glassy InGaZnO₄, Ga atom (bonded to 4 O; 3.05 Å from the defect) at interstitial H (charge -1; as H on metal; nearest metals In at 1.8 Å, In at 2.0 Å, Ga at 3.0 Å, Ga at 3.0 Å and In at 3.1 Å)
functional: DFT-r2SCAN
remark: not checked against measurements; a learned potential made the glass; usually not the lowest form at this charge; includes a lasting rearrangement of the glass; without the cell's charged background, about 0.2 eV higher per unit of positive charge; with the core hole its sign may differ
initial-state Ga 1s core-level binding energy shift relative to the Ga average in the defect-free film: 0.11 eV
initial-state contribution to the Ga 1s binding energy shift, referenced to the same atom with no defect present: 0.16 eV